Relaxed structures from a DFT study of F at the coincidence interface of Mo(110) with two sheets of graphene

They can include metastable forms and reference structures, such as a clean host or a free molecule. Learned potentials proposed many of the starting structures, and made any amorphous part.

A periodic cell (C88FMo96), relaxed in r2SCAN+rVV10 with the first 60 atoms held:
185
Lattice="1.8149 10.2666 0 -9.9819 5.1333 0 1.5356 -0.8638 19.158" pbc="T T T"
C -5.473 10.73 13.515
C -4.086 11.024 13.556
C -4.894 8.398 13.664
C -3.52 8.694 13.7
C -5.863 9.403 13.68
C -3.122 10.023 13.72
C -6.438 11.729 13.681
C -6.036 13.057 13.738
C -4.665 13.352 13.743
C -3.699 12.345 13.768
C -5.284 7.086 13.942
C -6.088 4.4 14.004
C 2.191 6.304 14.019
C -2.564 7.698 13.98
C -7.204 9.109 14.049
C -6.99 14.052 14.034
C -4.173 2.376 14.132
C -4.732 4.732 14.127
C -8.411 5.111 14.133
C -7.046 5.419 14.098
C -4.325 6.07 14.054
C -2.96 6.374 14.087
C -6.639 6.76 14.107
C -1.772 10.313 14.091
C 1.794 4.966 14.169
C 1.209 7.289 14.19
C -7.604 7.77 14.231
C -1.184 7.99 14.183
C 1.611 8.627 14.218
C -0.783 9.33 14.216
C 0.599 0.989 14.321
C -1.795 1.696 14.327
C 0.995 2.318 14.279
C -3.769 3.719 14.279
C -2.386 4.034 14.284
C 0.403 4.657 14.289
C -1.989 5.363 14.285
C -0.193 6.996 14.263
C 0.618 9.624 14.3
C -1.373 11.651 14.26
C -0.797 0.695 14.408
C -1.396 3.029 14.396
C 0.005 3.324 14.389
C -0.593 5.658 14.356
Mo -6.158 7.075 16.447
Mo 1.085 1.962 16.542
Mo -7.962 4.524 16.469
Mo -5.227 4.489 16.457
Mo -2.489 4.467 16.54
Mo -3.43 7.044 16.461
Mo 2.043 7.047 16.482
Mo -0.707 7.073 16.534
Mo -7.042 9.609 16.457
Mo -4.327 9.641 16.536
Mo -1.64 9.649 16.503
Mo 1.114 9.608 16.546
Mo -5.235 12.199 16.531
Mo -2.529 12.222 16.48
Mo -1.604 1.899 16.568
Mo 0.206 4.518 16.552
Mo -3.154 2.805 1.735
Mo -0.42 2.799 1.727
Mo -9.501 5.365 1.725
Mo -6.793 5.375 1.715
Mo -4.065 5.376 1.724
Mo -1.328 5.371 1.729
Mo -7.687 7.934 1.717
Mo -4.972 7.94 1.719
Mo -2.236 7.933 1.733
Mo 0.484 7.935 1.731
Mo -8.591 10.502 1.725
Mo -5.878 10.501 1.715
Mo -3.152 10.498 1.726
Mo -0.43 10.505 1.734
Mo -6.78 13.068 1.719
Mo -4.067 13.071 1.723
Mo -7.696 4.09 3.948
Mo -4.981 4.101 3.926
Mo -2.242 4.091 3.946
Mo 0.473 4.091 3.943
Mo -8.601 6.656 3.943
Mo -5.881 6.657 3.935
Mo -3.149 6.652 3.944
Mo -6.79 9.225 3.94
Mo -4.058 9.221 3.933
Mo -1.333 9.219 3.946
Mo 1.383 9.222 3.943
Mo -7.69 11.787 3.944
Mo -4.966 11.79 3.934
Mo -2.246 11.793 3.941
Mo -1.336 1.521 3.954
Mo -0.427 6.652 3.952
Mo -3.191 2.851 6.13
Mo -7.703 7.928 6.143
Mo -4.969 7.938 6.127
Mo -5.878 10.501 6.125
Mo -3.136 10.524 6.141
Mo 0.497 0.218 6.192
Mo -0.446 2.811 6.186
Mo -6.786 5.363 6.155
Mo -4.07 5.387 6.152
Mo -1.353 5.368 6.199
Mo 1.367 5.368 6.187
Mo -2.237 7.944 6.167
Mo 0.485 7.92 6.176
Mo -0.417 10.518 6.173
Mo -6.78 13.066 6.15
Mo -4.059 13.086 6.154
Mo -1.486 1.634 8.212
Mo -4.943 4.094 8.334
Mo -2.246 4.099 8.343
Mo -5.904 6.645 8.304
Mo -8.52 6.707 8.34
Mo -3.156 6.691 8.338
Mo 1.353 9.072 8.324
Mo -6.77 9.181 8.296
Mo -4.073 9.259 8.279
Mo -7.675 11.758 8.334
Mo -4.964 11.821 8.289
Mo -2.219 11.781 8.343
Mo -7.644 4.063 8.357
Mo 0.504 4.106 8.386
Mo -0.462 6.661 8.39
Mo -1.354 9.215 8.35
F -0.144 0.627 9.344
C -5.779 7.984 10.439
C -6.372 10.325 10.44
C -4.965 10.615 10.407
C -4.371 8.281 10.458
C -3.967 9.612 10.507
C -4.561 11.951 10.514
C -5.574 4.314 10.622
C -5.174 5.652 10.553
C -6.185 6.648 10.581
C -3.381 7.274 10.595
C -1.998 7.586 10.595
C -6.775 8.988 10.551
C -2.57 9.931 10.554
C -7.347 11.34 10.615
C -3.161 12.251 10.637
C -5.562 12.959 10.559
C -6.987 4.031 10.656
C -3.775 5.946 10.656
C 1.265 5.881 10.661
C -1.584 8.935 10.685
C -6.95 12.672 10.709
C -4.582 3.325 10.753
C 0.858 4.538 10.809
C -1.045 6.566 10.762
C 0.315 6.911 10.755
C -8.152 8.666 10.753
C -2.164 11.267 10.76
C -2.814 4.942 10.949
C -7.562 6.348 10.888
C -3.216 3.617 11.05
C -7.952 5.013 11.003
C -1.45 5.244 11.006
C 0.723 8.239 10.985
C -0.244 9.249 11.045
C -0.489 4.234 11.115
C -8.533 7.344 11.068
C 2.087 8.537 11.061
C -0.829 11.554 11.215
C -2.262 2.622 11.332
C 2.501 9.841 11.343
C -0.875 2.921 11.407
C 0.134 10.548 11.399
C 0.108 1.92 11.473
C -0.289 0.575 11.576
Mo -6.167 3.219 18.641
Mo -7.052 5.782 18.636
Mo -4.335 5.793 18.631
Mo -5.227 8.356 18.634
Mo -6.145 10.933 18.647
Mo 0.209 0.65 18.703
Mo -3.451 3.215 18.673
Mo -0.703 3.22 18.713
Mo 2.045 3.227 18.667
Mo -1.614 5.788 18.691
Mo 1.132 5.795 18.671
Mo -2.515 8.34 18.665
Mo 0.204 8.348 18.677
Mo 2.921 8.358 18.668
Mo -3.438 10.906 18.656
Mo -0.727 10.906 18.682

A periodic cell (C88FMo95), relaxed in r2SCAN+rVV10 with the first 60 atoms held:
184
Lattice="1.8149 10.2666 0 -9.9819 5.1333 0 1.5356 -0.8638 19.158" pbc="T T T"
C -5.473 10.73 13.515
C -4.086 11.024 13.556
C -4.894 8.398 13.664
C -3.52 8.694 13.7
C -5.863 9.403 13.68
C -3.122 10.023 13.72
C -6.438 11.729 13.681
C -6.036 13.057 13.738
C -4.665 13.352 13.743
C -3.699 12.345 13.768
C -5.284 7.086 13.942
C -6.088 4.4 14.004
C 2.191 6.304 14.019
C -2.564 7.698 13.98
C -7.204 9.109 14.049
C -6.99 14.052 14.034
C -4.173 2.376 14.132
C -4.732 4.732 14.127
C -8.411 5.111 14.133
C -7.046 5.419 14.098
C -4.325 6.07 14.054
C -2.96 6.374 14.087
C -6.639 6.76 14.107
C -1.772 10.313 14.091
C 1.794 4.966 14.169
C 1.209 7.289 14.19
C -7.604 7.77 14.231
C -1.184 7.99 14.183
C 1.611 8.627 14.218
C -0.783 9.33 14.216
C 0.599 0.989 14.321
C -1.795 1.696 14.327
C 0.995 2.318 14.279
C -3.769 3.719 14.279
C -2.386 4.034 14.284
C 0.403 4.657 14.289
C -1.989 5.363 14.285
C -0.193 6.996 14.263
C 0.618 9.624 14.3
C -1.373 11.651 14.26
C -0.797 0.695 14.408
C -1.396 3.029 14.396
C 0.005 3.324 14.389
C -0.593 5.658 14.356
Mo -6.158 7.075 16.447
Mo 1.085 1.962 16.542
Mo -7.962 4.524 16.469
Mo -5.227 4.489 16.457
Mo -2.489 4.467 16.54
Mo -3.43 7.044 16.461
Mo 2.043 7.047 16.482
Mo -0.707 7.073 16.534
Mo -7.042 9.609 16.457
Mo -4.327 9.641 16.536
Mo -1.64 9.649 16.503
Mo 1.114 9.608 16.546
Mo -5.235 12.199 16.531
Mo -2.529 12.222 16.48
Mo -1.604 1.899 16.568
Mo 0.206 4.518 16.552
Mo -0.403 2.801 1.735
Mo -9.479 5.367 1.73
Mo -6.77 5.373 1.726
Mo -4.047 5.375 1.739
Mo -7.666 7.935 1.726
Mo -4.955 7.937 1.73
Mo 0.499 7.938 1.734
Mo -8.581 10.506 1.739
Mo -5.86 10.503 1.729
Mo -3.136 10.494 1.735
Mo -0.421 10.508 1.748
Mo -6.764 13.068 1.726
Mo -4.04 13.066 1.737
Mo -3.134 2.806 1.754
Mo -1.316 5.369 1.753
Mo -2.216 7.927 1.751
Mo -7.661 4.091 3.943
Mo -6.759 9.221 3.947
Mo -4.94 11.792 3.946
Mo -1.3 1.516 3.954
Mo -4.949 4.103 3.952
Mo -2.212 4.099 3.973
Mo 0.505 4.089 3.956
Mo -0.412 6.649 3.991
Mo -8.574 6.659 3.955
Mo -5.843 6.657 3.961
Mo -3.131 6.655 3.969
Mo -4.023 9.225 3.95
Mo -1.306 9.216 3.964
Mo 1.403 9.222 3.952
Mo -7.677 11.794 3.959
Mo -2.208 11.807 3.976
Mo -3.145 2.809 6.147
Mo -5.852 10.51 6.131
Mo -6.754 13.085 6.147
Mo 0.53 0.227 6.171
Mo -0.419 2.819 6.194
Mo -6.751 5.381 6.165
Mo -4.005 5.358 6.221
Mo -1.332 5.369 6.237
Mo 1.39 5.367 6.175
Mo -7.67 7.924 6.164
Mo -4.935 7.935 6.156
Mo -2.205 7.931 6.221
Mo 0.509 7.969 6.216
Mo -3.111 10.503 6.16
Mo -0.381 10.524 6.205
Mo -4.016 13.098 6.167
Mo -1.253 1.549 8.245
Mo -7.646 4.12 8.314
Mo -4.991 4.121 8.35
Mo -5.846 6.642 8.331
Mo -6.766 9.199 8.287
Mo -4.041 9.27 8.288
Mo -7.635 11.788 8.303
Mo -4.933 11.826 8.292
Mo 0.557 4.106 8.364
Mo -8.6 6.68 8.362
Mo -0.368 6.651 8.374
Mo -3.072 6.754 8.429
Mo 1.394 9.226 8.38
Mo -1.315 9.279 8.389
Mo -2.253 11.757 8.354
F -2.583 2.938 8.994
C -6.562 10.341 10.431
C -5.156 10.636 10.409
C 1.042 5.892 10.544
C -5.968 8.006 10.462
C -4.57 8.303 10.523
C -6.966 9.011 10.536
C -4.164 9.63 10.539
C -7.553 11.348 10.541
C -4.757 11.969 10.527
C -7.159 12.679 10.534
C -5.759 12.971 10.462
C -7.178 4.041 10.588
C -6.373 6.67 10.581
C -2.782 9.952 10.602
C -5.777 4.332 10.697
C 0.635 4.552 10.734
C -8.171 5.036 10.716
C -5.383 5.668 10.675
C -7.772 6.375 10.707
C -1.284 6.563 10.734
C 0.077 6.908 10.668
C -3.601 7.287 10.698
C -2.237 7.596 10.682
C -8.356 8.696 10.672
C -1.82 8.938 10.71
C -3.368 12.279 10.699
C -3.999 5.959 10.811
C 0.488 8.246 10.779
C 1.852 8.554 10.768
C -2.38 11.288 10.816
C 1.227 2.229 10.86
C -4.801 3.343 10.916
C -0.468 9.265 10.907
C 2.25 9.876 10.932
C -0.711 4.255 11.098
C -3.047 4.963 11.121
C -1.681 5.252 11.051
C -0.518 0.601 11.236
C -0.125 1.935 11.22
C -3.457 3.64 11.248
C -0.081 10.57 11.233
C -1.053 11.575 11.252
C -2.483 2.637 11.421
C -1.095 2.94 11.36
Mo -6.156 3.22 18.646
Mo -7.045 5.781 18.64
Mo -4.324 5.794 18.636
Mo -5.221 8.355 18.641
Mo -6.136 10.933 18.65
Mo 0.217 0.652 18.708
Mo -3.441 3.214 18.68
Mo -0.694 3.22 18.72
Mo 2.052 3.229 18.673
Mo -1.604 5.786 18.701
Mo 1.138 5.794 18.675
Mo -2.505 8.34 18.675
Mo 0.21 8.347 18.678
Mo 2.926 8.358 18.674
Mo -3.432 10.905 18.661
Mo -0.718 10.906 18.686

A periodic cell (C88FMo96), relaxed in r2SCAN+rVV10 with the first 60 atoms held:
185
Lattice="1.8149 10.2666 0 -9.9819 5.1333 0 1.5356 -0.8638 19.158" pbc="T T T"
C -5.473 10.73 13.515
C -4.086 11.024 13.556
C -4.894 8.398 13.664
C -3.52 8.694 13.7
C -5.863 9.403 13.68
C -3.122 10.023 13.72
C -6.438 11.729 13.681
C -6.036 13.057 13.738
C -4.665 13.352 13.743
C -3.699 12.345 13.768
C -5.284 7.086 13.942
C -6.088 4.4 14.004
C 2.191 6.304 14.019
C -2.564 7.698 13.98
C -7.204 9.109 14.049
C -6.99 14.052 14.034
C -4.173 2.376 14.132
C -4.732 4.732 14.127
C -8.411 5.111 14.133
C -7.046 5.419 14.098
C -4.325 6.07 14.054
C -2.96 6.374 14.087
C -6.639 6.76 14.107
C -1.772 10.313 14.091
C 1.794 4.966 14.169
C 1.209 7.289 14.19
C -7.604 7.77 14.231
C -1.184 7.99 14.183
C 1.611 8.627 14.218
C -0.783 9.33 14.216
C 0.599 0.989 14.321
C -1.795 1.696 14.327
C 0.995 2.318 14.279
C -3.769 3.719 14.279
C -2.386 4.034 14.284
C 0.403 4.657 14.289
C -1.989 5.363 14.285
C -0.193 6.996 14.263
C 0.618 9.624 14.3
C -1.373 11.651 14.26
C -0.797 0.695 14.408
C -1.396 3.029 14.396
C 0.005 3.324 14.389
C -0.593 5.658 14.356
Mo -6.158 7.075 16.447
Mo 1.085 1.962 16.542
Mo -7.962 4.524 16.469
Mo -5.227 4.489 16.457
Mo -2.489 4.467 16.54
Mo -3.43 7.044 16.461
Mo 2.043 7.047 16.482
Mo -0.707 7.073 16.534
Mo -7.042 9.609 16.457
Mo -4.327 9.641 16.536
Mo -1.64 9.649 16.503
Mo 1.114 9.608 16.546
Mo -5.235 12.199 16.531
Mo -2.529 12.222 16.48
Mo -1.604 1.899 16.568
Mo 0.206 4.518 16.552
Mo -3.157 2.799 1.735
Mo -0.423 2.791 1.728
Mo -9.503 5.358 1.721
Mo -6.793 5.368 1.717
Mo -4.071 5.37 1.726
Mo -1.333 5.362 1.736
Mo -7.691 7.928 1.715
Mo -4.974 7.935 1.716
Mo -2.241 7.926 1.732
Mo 0.481 7.93 1.731
Mo -8.596 10.497 1.724
Mo -5.884 10.495 1.717
Mo -3.156 10.493 1.73
Mo -0.434 10.497 1.734
Mo -6.787 13.061 1.714
Mo -4.072 13.063 1.723
Mo -1.345 1.51 3.947
Mo -7.704 4.081 3.943
Mo -4.972 4.082 3.929
Mo 0.47 4.078 3.946
Mo -8.61 6.646 3.948
Mo -3.163 6.645 3.945
Mo -5.89 6.652 3.936
Mo -6.795 9.214 3.935
Mo -4.069 9.211 3.932
Mo -1.339 9.204 3.948
Mo 1.379 9.21 3.941
Mo -7.7 11.781 3.944
Mo -4.981 11.787 3.935
Mo -2.253 11.782 3.941
Mo -2.25 4.079 3.952
Mo -0.438 6.645 3.952
Mo -6.769 5.345 6.128
Mo -4.988 7.927 6.145
Mo -5.898 10.492 6.127
Mo -3.157 10.508 6.127
Mo -4.069 13.073 6.142
Mo 0.472 0.227 6.191
Mo -3.166 2.818 6.166
Mo -0.471 2.808 6.192
Mo -4.085 5.372 6.163
Mo -1.383 5.372 6.186
Mo 1.352 5.373 6.157
Mo -7.715 7.916 6.163
Mo -2.264 7.927 6.165
Mo 0.468 7.925 6.204
Mo -0.432 10.491 6.152
Mo -6.806 13.076 6.162
Mo -8.526 6.575 8.232
Mo -1.48 1.434 8.328
Mo -7.703 4.116 8.343
Mo -4.981 4.104 8.32
Mo -2.339 4.114 8.344
Mo 0.446 4.201 8.29
Mo -5.924 6.673 8.329
Mo -6.798 9.213 8.336
Mo -1.387 9.224 8.311
Mo -4.1 9.27 8.28
Mo -7.675 11.72 8.331
Mo -4.978 11.836 8.273
Mo -2.239 11.771 8.308
Mo -0.472 6.604 8.39
Mo -3.172 6.676 8.377
Mo 1.304 9.141 8.416
F 0.051 2.443 9.375
C -4.962 10.743 10.414
C -5.77 8.115 10.521
C -4.362 8.415 10.496
C -3.961 9.743 10.496
C -2.564 10.063 10.453
C -6.366 10.44 10.483
C -4.552 12.079 10.491
C -5.544 13.092 10.501
C -6.965 4.167 10.62
C -5.556 4.449 10.637
C -5.158 5.79 10.618
C -3.368 7.41 10.617
C -1.984 7.706 10.576
C -1.581 9.061 10.564
C -2.152 11.408 10.622
C -7.335 11.462 10.643
C -3.152 12.391 10.557
C -6.93 12.795 10.596
C -4.561 3.462 10.697
C -3.758 6.082 10.701
C -6.164 6.782 10.687
C 0.743 8.371 10.716
C -6.77 9.111 10.675
C -0.208 9.4 10.688
C 1.289 5.998 10.824
C -1.026 6.694 10.821
C 0.33 7.021 10.751
C 2.101 8.695 10.789
C -2.605 1.443 10.985
C -3.188 3.757 11.019
C -2.791 5.084 11.008
C -7.923 5.16 10.973
C -7.527 6.49 11.042
C 0.188 10.716 11.032
C 0.69 -0.269 11.112
C 0.904 4.682 11.137
C -8.099 8.809 11.118
C -1.427 5.387 11.153
C -2.226 2.76 11.272
C -0.271 0.722 11.371
C -0.464 4.393 11.38
C -8.465 7.488 11.383
C 0.13 2.045 11.593
C -0.863 3.06 11.559
Mo -6.168 3.216 18.639
Mo -7.054 5.779 18.635
Mo -4.338 5.789 18.631
Mo -5.23 8.352 18.636
Mo -6.147 10.93 18.647
Mo 0.207 0.648 18.703
Mo -3.453 3.212 18.674
Mo -0.705 3.216 18.714
Mo 2.042 3.226 18.668
Mo -1.614 5.783 18.692
Mo 1.129 5.793 18.67
Mo -2.519 8.337 18.665
Mo 0.201 8.344 18.677
Mo 2.919 8.355 18.668
Mo -3.439 10.902 18.655
Mo -0.729 10.902 18.682

A periodic cell (C88FMo95), relaxed in r2SCAN+rVV10 with the first 60 atoms held:
184
Lattice="1.8149 10.2666 0 -9.9819 5.1333 0 1.5356 -0.8638 19.158" pbc="T T T"
C -5.473 10.73 13.515
C -4.086 11.024 13.556
C -4.894 8.398 13.664
C -3.52 8.694 13.7
C -5.863 9.403 13.68
C -3.122 10.023 13.72
C -6.438 11.729 13.681
C -6.036 13.057 13.738
C -4.665 13.352 13.743
C -3.699 12.345 13.768
C -5.284 7.086 13.942
C -6.088 4.4 14.004
C 2.191 6.304 14.019
C -2.564 7.698 13.98
C -7.204 9.109 14.049
C -6.99 14.052 14.034
C -4.173 2.376 14.132
C -4.732 4.732 14.127
C -8.411 5.111 14.133
C -7.046 5.419 14.098
C -4.325 6.07 14.054
C -2.96 6.374 14.087
C -6.639 6.76 14.107
C -1.772 10.313 14.091
C 1.794 4.966 14.169
C 1.209 7.289 14.19
C -7.604 7.77 14.231
C -1.184 7.99 14.183
C 1.611 8.627 14.218
C -0.783 9.33 14.216
C 0.599 0.989 14.321
C -1.795 1.696 14.327
C 0.995 2.318 14.279
C -3.769 3.719 14.279
C -2.386 4.034 14.284
C 0.403 4.657 14.289
C -1.989 5.363 14.285
C -0.193 6.996 14.263
C 0.618 9.624 14.3
C -1.373 11.651 14.26
C -0.797 0.695 14.408
C -1.396 3.029 14.396
C 0.005 3.324 14.389
C -0.593 5.658 14.356
Mo -6.158 7.075 16.447
Mo 1.085 1.962 16.542
Mo -7.962 4.524 16.469
Mo -5.227 4.489 16.457
Mo -2.489 4.467 16.54
Mo -3.43 7.044 16.461
Mo 2.043 7.047 16.482
Mo -0.707 7.073 16.534
Mo -7.042 9.609 16.457
Mo -4.327 9.641 16.536
Mo -1.64 9.649 16.503
Mo 1.114 9.608 16.546
Mo -5.235 12.199 16.531
Mo -2.529 12.222 16.48
Mo -1.604 1.899 16.568
Mo 0.206 4.518 16.552
Mo -3.152 2.792 1.743
Mo -0.415 2.79 1.733
Mo -9.494 5.357 1.726
Mo -6.778 5.367 1.727
Mo -4.062 5.364 1.733
Mo -1.315 5.357 1.742
Mo -7.679 7.931 1.73
Mo -4.959 7.93 1.73
Mo -2.232 7.924 1.739
Mo 0.482 7.935 1.746
Mo -8.578 10.502 1.726
Mo -5.866 10.492 1.73
Mo -6.772 13.067 1.728
Mo -4.063 13.064 1.74
Mo -3.144 10.488 1.75
Mo -0.424 10.498 1.752
Mo -2.248 4.086 3.943
Mo -8.575 6.642 3.943
Mo -5.862 6.642 3.948
Mo -6.766 9.209 3.949
Mo -7.684 11.78 3.946
Mo -1.332 1.501 3.964
Mo -7.692 4.088 3.964
Mo -4.96 4.074 3.961
Mo 0.488 4.073 3.962
Mo -3.138 6.645 3.957
Mo -0.422 6.653 3.964
Mo -4.042 9.207 3.962
Mo -1.322 9.22 3.989
Mo 1.399 9.213 3.958
Mo -4.963 11.781 3.952
Mo -2.244 11.781 3.963
Mo -0.391 2.826 6.102
Mo 1.408 5.383 6.143
Mo 0.456 0.257 6.217
Mo -3.12 2.781 6.199
Mo -1.341 5.343 6.184
Mo -6.771 5.367 6.176
Mo -4.063 5.352 6.183
Mo -7.665 7.91 6.17
Mo -4.96 7.906 6.183
Mo -2.221 7.902 6.212
Mo 0.474 7.93 6.201
Mo -5.87 10.493 6.164
Mo -3.127 10.495 6.175
Mo -0.416 10.504 6.214
Mo -6.787 13.08 6.178
Mo -4.047 13.075 6.168
Mo -2.215 3.967 8.248
Mo 0.564 4.162 8.242
Mo -7.678 4.15 8.332
Mo -3.123 6.523 8.342
Mo -8.657 6.696 8.263
Mo -4.067 9.154 8.279
Mo -4.945 11.801 8.269
Mo -7.689 11.855 8.326
Mo -4.921 4.03 8.389
Mo -0.431 6.547 8.419
Mo -5.912 6.665 8.381
Mo -6.793 9.249 8.378
Mo -1.359 9.153 8.375
Mo 1.472 9.311 8.405
Mo -2.283 11.714 8.376
F -0.659 2.584 9.024
C 0.919 7.313 10.515
C -4.174 7.41 10.498
C -0.043 8.379 10.509
C -3.774 8.763 10.523
C -2.382 9.07 10.518
C -4.761 9.749 10.504
C -4.335 11.094 10.496
C -6.716 11.775 10.502
C -5.32 12.08 10.507
C -7.689 12.78 10.504
C -4.916 13.431 10.477
C -7.294 14.143 10.524
C -7.72 4.163 10.617
C -1.805 6.699 10.636
C -1.411 8.058 10.562
C -6.153 9.443 10.625
C -7.148 10.434 10.626
C -1.947 10.411 10.598
C -2.943 11.406 10.607
C -5.344 3.46 10.669
C -4.953 4.782 10.737
C -5.953 5.792 10.694
C -3.189 6.409 10.673
C -5.563 7.118 10.659
C -4.347 2.458 10.768
C -3.574 5.075 10.842
C -7.34 5.5 10.755
C -6.561 8.118 10.761
C 0.368 9.708 10.753
C 1.729 10.01 10.839
C 0.515 6.007 10.865
C -0.602 10.709 10.937
C 1.488 5.001 10.977
C -0.849 5.709 10.99
C -3.006 2.75 11.145
C -2.609 4.082 11.134
C -8.308 6.491 11.052
C -7.902 7.819 11.122
C 0.305 1.045 11.189
C -2.039 1.733 11.273
C 1.107 3.692 11.27
C -1.238 4.398 11.281
C -0.662 2.038 11.432
C -0.265 3.386 11.453
Mo -6.164 3.211 18.644
Mo -7.049 5.775 18.639
Mo -4.335 5.789 18.639
Mo -5.22 8.353 18.638
Mo 0.21 0.646 18.706
Mo -3.447 3.211 18.678
Mo -0.699 3.218 18.718
Mo 2.048 3.22 18.669
Mo -1.608 5.782 18.701
Mo 1.135 5.794 18.67
Mo -2.513 8.336 18.667
Mo 0.205 8.345 18.683
Mo 2.922 8.354 18.673
Mo -6.145 10.929 18.657
Mo -3.432 10.902 18.663
Mo -0.723 10.901 18.689

A periodic cell (C88Mo96), relaxed in r2SCAN+rVV10 with the first 60 atoms held:
184
Lattice="1.8149 10.2666 0 -9.9819 5.1333 0 1.5356 -0.8638 19.158" pbc="T T T"
C -5.473 10.73 13.515
C -4.086 11.024 13.556
C -4.894 8.398 13.664
C -3.52 8.694 13.7
C -5.863 9.403 13.68
C -3.122 10.023 13.72
C -6.438 11.729 13.681
C -6.036 13.057 13.738
C -4.665 13.352 13.743
C -3.699 12.345 13.768
C -5.284 7.086 13.942
C -6.088 4.4 14.004
C 2.191 6.304 14.019
C -2.564 7.698 13.98
C -7.204 9.109 14.049
C -6.99 14.052 14.034
C -4.173 2.376 14.132
C -4.732 4.732 14.127
C -8.411 5.111 14.133
C -7.046 5.419 14.098
C -4.325 6.07 14.054
C -2.96 6.374 14.087
C -6.639 6.76 14.107
C -1.772 10.313 14.091
C 1.794 4.966 14.169
C 1.209 7.289 14.19
C -7.604 7.77 14.231
C -1.184 7.99 14.183
C 1.611 8.627 14.218
C -0.783 9.33 14.216
C 0.599 0.989 14.321
C -1.795 1.696 14.327
C 0.995 2.318 14.279
C -3.769 3.719 14.279
C -2.386 4.034 14.284
C 0.403 4.657 14.289
C -1.989 5.363 14.285
C -0.193 6.996 14.263
C 0.618 9.624 14.3
C -1.373 11.651 14.26
C -0.797 0.695 14.408
C -1.396 3.029 14.396
C 0.005 3.324 14.389
C -0.593 5.658 14.356
Mo -6.158 7.075 16.447
Mo 1.085 1.962 16.542
Mo -7.962 4.524 16.469
Mo -5.227 4.489 16.457
Mo -2.489 4.467 16.54
Mo -3.43 7.044 16.461
Mo 2.043 7.047 16.482
Mo -0.707 7.073 16.534
Mo -7.042 9.609 16.457
Mo -4.327 9.641 16.536
Mo -1.64 9.649 16.503
Mo 1.114 9.608 16.546
Mo -5.235 12.199 16.531
Mo -2.529 12.222 16.48
Mo -1.604 1.899 16.568
Mo 0.206 4.518 16.552
Mo -0.41 2.796 1.735
Mo -9.491 5.362 1.735
Mo -6.782 5.373 1.736
Mo -4.055 5.37 1.742
Mo -1.318 5.366 1.747
Mo -7.675 7.934 1.734
Mo -4.958 7.935 1.736
Mo 0.491 7.935 1.748
Mo -8.581 10.503 1.744
Mo -5.867 10.498 1.735
Mo -6.775 13.066 1.737
Mo -4.062 13.069 1.745
Mo -3.147 2.798 1.752
Mo -2.227 7.929 1.752
Mo -3.147 10.497 1.75
Mo -0.422 10.499 1.754
Mo -1.323 1.514 3.973
Mo -7.688 4.094 3.969
Mo -4.961 4.085 3.961
Mo -2.226 4.079 3.968
Mo 0.493 4.09 3.973
Mo -3.134 6.646 3.969
Mo -8.592 6.659 3.969
Mo -5.863 6.654 3.958
Mo -0.415 6.653 3.984
Mo -6.771 9.22 3.963
Mo -4.042 9.217 3.965
Mo -1.322 9.213 3.979
Mo 1.397 9.218 3.976
Mo -7.68 11.791 3.971
Mo -4.966 11.789 3.967
Mo -2.235 11.785 3.97
Mo 0.498 0.25 6.217
Mo -3.155 2.814 6.189
Mo -0.417 2.806 6.212
Mo -6.769 5.374 6.177
Mo -4.051 5.368 6.18
Mo -1.332 5.358 6.217
Mo 1.386 5.357 6.196
Mo -7.663 7.929 6.184
Mo -4.95 7.932 6.174
Mo -2.201 7.928 6.212
Mo 0.488 7.939 6.232
Mo -5.876 10.502 6.177
Mo -3.122 10.508 6.184
Mo -0.406 10.518 6.202
Mo -6.802 13.081 6.205
Mo -4.051 13.078 6.178
Mo -1.348 1.55 8.305
Mo 0.518 4.068 8.315
Mo -7.672 4.15 8.336
Mo -3.147 6.598 8.342
Mo -4.043 9.193 8.289
Mo -4.954 11.822 8.287
Mo -2.255 4.038 8.361
Mo -4.946 4.065 8.378
Mo -8.561 6.713 8.366
Mo -5.865 6.676 8.367
Mo -1.332 9.184 8.406
Mo -6.77 9.274 8.377
Mo -2.229 11.741 8.392
Mo -7.67 11.832 8.391
Mo -0.438 6.543 8.457
Mo 1.419 9.337 8.456
C -4.15 7.515 10.502
C -3.753 8.863 10.54
C -4.737 9.851 10.514
C -4.311 11.192 10.523
C -6.689 11.874 10.546
C -5.296 12.178 10.539
C -4.896 13.524 10.509
C -7.696 4.257 10.605
C -7.319 5.605 10.64
C -5.927 5.893 10.643
C -3.167 6.514 10.617
C -1.781 6.808 10.6
C -5.538 7.217 10.631
C 0.948 7.43 10.6
C -1.39 8.164 10.599
C -0.02 8.482 10.612
C -2.361 9.168 10.57
C -6.127 9.544 10.615
C -7.121 10.538 10.631
C -7.663 12.878 10.579
C -7.271 14.233 10.593
C -5.324 3.556 10.654
C -4.936 4.88 10.661
C -3.546 5.167 10.684
C -6.533 8.22 10.713
C -1.931 10.502 10.69
C -2.921 11.497 10.653
C -4.331 2.554 10.774
C -0.824 5.816 10.9
C 0.543 6.117 10.867
C -8.29 6.597 10.922
C 0.384 9.791 10.902
C 1.752 10.09 10.902
C -2.58 4.176 10.981
C 1.515 5.113 10.973
C -7.888 7.924 10.995
C -0.587 10.791 11.041
C 0.329 1.153 11.096
C -2.983 2.85 11.084
C -1.216 4.49 11.116
C -2.016 1.842 11.234
C 1.126 3.797 11.162
C -0.638 2.151 11.312
C -0.246 3.489 11.298
Mo -6.163 3.215 18.648
Mo -7.048 5.777 18.642
Mo -4.331 5.793 18.641
Mo -5.223 8.354 18.645
Mo 0.212 0.65 18.71
Mo -3.447 3.214 18.683
Mo -0.699 3.22 18.721
Mo 2.049 3.224 18.674
Mo -1.608 5.786 18.701
Mo 1.136 5.794 18.678
Mo -2.511 8.339 18.673
Mo 0.206 8.347 18.685
Mo 2.924 8.356 18.677
Mo -6.142 10.931 18.656
Mo -3.435 10.903 18.666
Mo -0.723 10.905 18.692
